With r²SCAN, we obtain for silicon-site iridium in zinc-blende SiC (charge +1) an on-site force constant of Ir (in any direction) of 23.2 eV/Å².
Calculations on aluminum-site iridium in wurtzite AlN [P6_3mc, No. 186] (charge +2) with HSE (remark: from a small supercell, whose images affect the defect strongly) yield an on-site force constant of Ir (softest direction) of 17.5 eV/Å², an on-site force constant of Ir (intermediate direction) of 34.4 eV/Å² and an on-site force constant of Ir (stiffest direction) of 34.4 eV/Å².